According to HSE06, HfZr<sub>2</sub>Ru<sub>3</sub>Fe<sub>3</sub>Si<sub>3</sub> [Imm2] has a mean distance from Hf to its 8 nearest neighbours of 2.608 Å.